Within rev-vdW-DF2, the (100) surface of intermetallic Pd5Sn (C2/m) (t_film = 12.4 Å) (remark: doubtful: it includes the strain energy of another functional's geometry) is found to have a surface energy of 1.74 J/m².

The (11-20) surface of vanadium molybdenum nitride (VMoN2) (P-6m2) (t_film = 5.6 Å) was studied in HSE12s (remark: doubtful: it includes the strain energy of another functional's geometry), where its surface energy equals 2.84 J/m².

The (110) surface of intermetallic TaRh2Al (P4/mmm) (t_film = 4.1 Å) was studied in BEEF-vdW (remark: doubtful: it includes the strain energy of another functional's geometry), where its surface energy equals 2.36 J/m².

The (100) surface of Nb2Fe (I4/mmm) (4.7 Å film) was studied in DFT (PBEsol), where its surface energy equals 2.71 J/m².

The (101) surface of Sm2Ti2O5S2 (I4/mmm) (11.2 Å film) was studied in MACE-MPA-0 (machine-learned potential), where its surface energy equals 0.91 J/m².

The (11-20) surface of B8 magnesium telluride (t_film = 6.3 Å) was studied in PET-MAD-S 1.6 (machine-learned potential), where its surface energy equals 0.51 J/m².

The (100) surface of europium indium iridium germanide (EuIn2Ir4Ge4) (I-42m) (t_film = 10.4 Å) was studied in SevenNet-0 (machine-learned potential), where its surface energy equals 1.03 J/m².

Within WC, the (10-10) surface of intermetallic Zr3PtPd2Al3 (P-62m) (t_film = 11.9 Å) (remark: doubtful: it includes the strain energy of another functional's geometry) is found to have a surface energy of 2.14 J/m².

Within DFT (PBEsol), the (100) surface of intermetallic Re3Ru (Imm2) (t_film = 4.1 Å) is found to have a surface energy of 3.73 J/m².

The (100) surface of yttrium scandium gallium nitride (Y2Sc3GaN6) (C2/m) (t_film = 6.9 Å) was studied in DFT (r2SCAN), where its surface energy equals 0.94 J/m².

Within PET-OMAD-S (machine-learned potential), the (110) surface of ZrTa2Nb3 (P4/mmm) (9.3 Å film) is found to have a surface energy of 2.01 J/m².

Within DFT (r2SCAN), the (010) surface of La3RuSn (P21/m) (7.2 Å film) (remark: doubtful: it includes the strain energy of another functional's geometry) is found to have a surface energy of 0.96 J/m².

The (110) surface of intermetallic AuAg4 (I4/mmm) (t_film = 4.1 Å) was studied in PET-OMat-S (machine-learned potential), where its surface energy equals 0.84 J/m².

The (11-20) surface of magnesium lead tin selenide (MgPbSnSe3) (P3m1) (t_film = 6.2 Å) was studied in WC (remark: doubtful: it includes the strain energy of another functional's geometry), where its surface energy equals 0.54 J/m².

The (010) surface of BaPd2Al5 (Immm) (18.3 Å film) was studied in HISS (remark: doubtful: it includes the strain energy of another functional's geometry), where its surface energy equals 1.15 J/m².

Within AM05, the (101) surface of intermetallic Hf3Mn2Pd (P4/mmm) (t_film = 9.0 Å) (remark: doubtful: it includes the strain energy of another functional's geometry) is found to have a surface energy of 2.61 J/m².